First-principles data

| compound | space group | method | density of states effective mass for electrons [m_0] | Nc at 300 K [cm⁻³] | CB1–CB2 separation [eV] | hole effective mass [m_0] | mdh* [m_0] | valence-band effective DOS at 300 K [cm⁻³] |
|---|---|---|---|---|---|---|---|---|
| monoclinic KNbPSe₅ | C2/m | r2SCAN+rVV10 | 1.6 | 5.2e+19 | 0.44 | 6.1 | 6.4 | 4e+20 |